DFT results

At the r²SCAN ΔSCF on r²SCAN+rVV10 geometries level, a surface Cu atom (bonded to O, and to O of the adsorbate; 0.6 Å below the adsorbate-free surface's top heavy atom) beside reacted CF3COOH (split into C2F3O2 (on Cu) and H (on O)) on pristine Cu₂O(111) (at a coverage of 0.81/nm²) (remark: its lab check passed, but had no case like this; another termination may be more stable; the surface is metastable, as it has a lower form; includes a rearrangement of the slab; other products may be lower; less sure for a transition metal in a compound) shows a Cu 2p3/2 BE shift from the substrate signal of 0.19 eV, a Cu 2p3/2 core-level shift excluding final-state screening, relative to the same line of the substrate of -0.13 eV and a final-state contribution to the Cu 2p3/2 core-level shift relative to the substrate peak of 0.32 eV.